First-principles data

Pt4Sc3Zr [No. 139] by r²SCAN → density 11.6 g/cm³